| Compound | Symmetry | Case | Method | a-axis phonon thermal conductivity κ_ph [W/m·K] | b-axis lattice thermal conductivity [W/m·K] | Phonon thermal conductivity parallel to c [W/m·K] |
|---|---|---|---|---|---|---|
| CaYbInS4 | Pnma | at 300 K | r2SCAN+rVV10 | 2.5 | 4.2 | 3.7 |
| Sr6Te5Se | C2/m | at 300 K | r2SCAN+rVV10 | 6.3 | 5.7 | 6.4 |